Computed values

PbAg₂GeO₄ in I222, at p = 8 GPa by HSE06 -> electron band mass 0.65 m₀
Ba₃As₂S₈ in P3̄m1 by mBJ -> electron band mass 0.47 m₀